First-principles data

| crystal | case | theory | remark | result |
|---|---|---|---|---|
| outward hopping of N atoms at the CoSi(100) surface with Co/Si termination | 1.3 N atoms/nm², from its most stable site up to 2.15 Å deep to that on the surface | r2SCAN+rVV10 on rescaled rev-vdW-DF2 geometries | not checked against measurements; the slab may have a lower magnetic state | overall ΔE‡ (no ZPE correction) 0.75 eV |
| bare iridium (111) substrate | band of the antisymmetric deformation of CH3 bonded to N (mixed with the umbrella of CH3 bonded to N; the lower in wavenumber of 2 such; one mode per cell) at the reacting site after the step Hf(NMe2)4 → Hf(NMe2)3* + NMe2*, 1.0 nm² cell | rev-vdW-DF2 | such values missed their lab check in r2SCAN+rVV10; the product may have lower forms | harmonic vibrational wavenumber ν̃ 1350 cm^-1 |
| Ga on Pd's site in amorphous Pd80Si20 | mean over sites | r2SCAN | not checked against measurements; a learned potential made the glass; some hops end in hardly any well; only 1 site gave a value; sites were chosen for an easy hop of the host's atom | migration energy for exchange with a neighbouring Pd vacancy 0.26 eV |
| hydroxylated (-111) surface of monoclinic HfO2 with 2.3 terminal and 2.3 bridging OH groups per nm² | surface Hf atom (bonded to 6 O, and to O of the adsorbate; 1.6 Å below the adsorbate-free surface's top heavy atom) beside the adsorbed product of the step Ru(dmbd)(CO)3 → Ru(dmbd)(CO)2* + CO (dmbd = 2,3-dimethylbutadiene), coverage 0.76 per nm² | PBEsol ΔSCF on r2SCAN+rVV10 geometries | its lab check passed, but had no case like this; its calibration, in a metal, may not carry over; the product may have lower forms; less sure for a transition metal in a compound | Hf 4f7/2 core-level binding energy (CLBE, from the surface's pre-adsorption vacuum level, aligned to one measured peak) 21.24 eV |